DFT results

hybrid DFT (HSE06) run on triclinic C₂₆H₁₈Br₄CuN₄O₂ in No. 2 finished: magnitude of the largest Cu magnetic moment within atomic spheres = 0.61 Bohr magnetons, magnitude of the largest Br magnetic moment within atomic spheres = 0.10 Bohr magnetons